DFT results

With r²SCAN, we obtain for orthorhombic Pd6PtZn2Tl [Cmmm] a shear modulus of elasticity of 42 GPa and a Young's modulus of 116 GPa. Calculations on rhombohedral TlAu3S2 [R-3m] with r2SCAN+rVV10 yield a density of 8.68 g/cm3 and a formation energy ΔEcp relative to the most competing phases of 60 meV per atom. Calculations on RbLuW2O8 [I-4] with HSE06 yield a calculated energy gap of 5.08 eV. With r2SCAN+rVV10, we obtain for orthorhombic BaInS2Cl [Pmc2_1] a net spin moment of 0.00 μ_B/atom. Experiment gives AlPO4 (berlinite, P3121) a density of 2.64 g/cm³ (natural crystal). Calculations on monoclinic AlPO4 [C2/m] with r2SCAN+rVV10 yield a density of 2.35 g/cm3 and a crystal binding energy relative to isolated atoms of 5.97 eV per atom. Calculations on monoclinic Cu2NiO3 [C2] with r²SCAN yield a net spin moment of 0.00 μ_B/atom. With r2SCAN+rVV10, we obtain for monoclinic Rb2PbCuBr6 [C2/c] a formation energy of -1.20 eV per atom. With r²SCAN, we obtain for orthorhombic RbInH2 [Cmcm] a density of 3.53 g/cm3, a formation energy ΔEcp relative to the most competing phases of -41 meV per atom and a crystal binding energy relative to isolated atoms of 2.19 eV per atom. Calculations on tetragonal LiNbN2 [I4_1/amd] with r2SCAN+rVV10 yield a density of 5.32 g/cm3, a formation energy ΔEcp relative to the most competing phases of -32 meV per atom and a crystal binding energy relative to isolated atoms of 5.67 eV per atom. Calculations on cubic double perovskite Ba2ScTaO6 with r²SCAN yield a shear modulus of elasticity of 103 GPa and a Young's modulus of 255 GPa. Calculations on monoclinic KNiSnO4 [C2/m] with r²SCAN yield a maximum local magnetic moment of 1.61 μ_B, a magnetisation μ0M of 0.00 T and a ferromagnetic stabilization energy relative to the lowest competing magnetic order of -6 meV per magnetic atom. Calculations on monoclinic Fe2VO5 [C2/c] with r2SCAN+U yield a density of 4.90 g/cm3 and a formation energy ΔEcp relative to the most competing phases of 26 meV per atom. Calculations on ThV2O6 [C2/m] with r²SCAN yield a ferromagnetic stabilization energy relative to the lowest competing magnetic order of -3 meV per magnetic atom. Calculations on monoclinic Mn2Si2O7 [C2/m] with r2SCAN+U+rVV10 yield an atomic volume of 11.0 Å³ per atom. With r²SCAN, we obtain for monoclinic Sr2PdWO6 [P2_1/c] a formation energy of -2.40 eV per atom. With r2SCAN+rVV10, we obtain for cubic Cs2NaIrF6 [Fm-3m] an atomic volume of 16.3 Å³ per atom. With r2SCAN+rVV10, we obtain for rhombohedral RbNa2Au3Bi2 [R-3m] a formation energy of -0.36 eV per atom. Calculations on monoclinic Nb5MoN3 [Cm] with r²SCAN yield an atomic volume of 13.2 Å³ per atom. Calculations on trigonal Ca2CdS3 [P-3m1] with r2SCAN+rVV10 yield an atomic volume of 21.9 Å³ per atom. With r²SCAN, we obtain for cubic Sr3Tb2Si3O12 [Ia-3d] an atomic volume of 13.3 Å³ per atom. Calculations on rhombohedral Pt2Te3 [R-3m] with optB86b-vdW yield a formation energy of -0.36 eV per atom. Calculations on monoclinic S2F2 [C2] with r2SCAN+D4 yield an atomic volume of 22.4 Å³ per atom. Calculations on rhombohedral TlPrTe2 [R-3m] with r²SCAN (remark: 4f moments left out) yield a net spin moment of 0.00 μ_B/atom. With r²SCAN, we obtain for orthorhombic Na2C2 [Pnma] a net spin moment of 0.00 μ_B/atom. Calculations on Fe7Be5Si7 [I4mm] with r²SCAN yield a density of 5.73 g/cm3, a crystal binding energy relative to isolated atoms of 4.69 eV per atom and a total DOS at the Fermi energy of 0.146 per eV per atom. Calculations on orthorhombic TiVB3 [Pmma] with r²SCAN yield a net spin moment of 0.00 μ_B/atom. Calculations on Si2AsH7 [Cmc21] with r2SCAN+D4 yield a net spin moment of 0.00 μ_B/atom. Calculations on Ca2AuBi [P4/mmm] with PBE yield a net spin moment of 0.00 μ_B/atom. With PBE, we obtain for TiNiAs [Pnma] a B0 of 164 GPa. Calculations on monoclinic Ca2Fe(CN)2 [C2/m] (element: Fe) with r²SCAN yield a Vzz(Fe) of -23.44 10²¹ V/m² and an iron quadrupole asymmetry parameter of 0.08. When LiAlH4 (P21/c) is measured, the formation enthalpy is -0.2009 eV/atom (298.15 K). Calculations on β-LiAlH4 with PBE yield a formation energy of -0.14 eV per atom. Measurements on H2SO4 (phase not stated) find a formation enthalpy of -193.1 kcal/mol (from rhombic sulfur and gaseous elements). Calculations on H2SO4 [C2/c] with r2SCAN+D4 yield a formation energy of -1.22 eV per atom.